Calculated properties

| Formula | Space group | Functional | Heat of formation [eV atom⁻¹] |
|---|---|---|---|
| TiMo3Sn2 | P3m1 | r2SCAN | -0.08 |
| Mg3GeO5 | P4/nmm | r2SCAN | -2.56 |
| Au4S | Pm | r2SCAN+rVV10 | 0.00 |
| FeNiSi4 | P4/mmm | r2SCAN | -0.29 |
| Mo5O14Cl2 | Cm | r2SCAN+rVV10 | -1.96 |
| Fe2TcO5 | C2/c | r2SCAN+U | -1.70 |
| Zn3Mn5O8 | P6_3mc | r2SCAN+U | -1.86 |
| VCu2Zn | Pmma | r2SCAN | 0.02 |
| TaNbS4 | Pmma | r2SCAN+rVV10 | -1.22 |
| LaCo4Al | Cmmm | r2SCAN | -0.13 |
| Mg3Ru2In5 | P21 | r2SCAN | -0.10 |
| PtHf2S5 | P-3m1 | r2SCAN+rVV10 | -1.43 |